Calculated properties

Formula	Symmetry	System	Method	Remark	Substitution energy E_sub [eV]
In5Ga3Sb8	P1	Ge substituting for Ga (site 3 of 3), 1 in 6	r2SCAN meta-GGA	doubtful	1.07
stannite Cu₂ZnSiTe₄	-	Cu-site Ga (Ga_{Cu}), 1-in-8 replacement	PET-OMAD-S (machine-learned potential)	-	0.79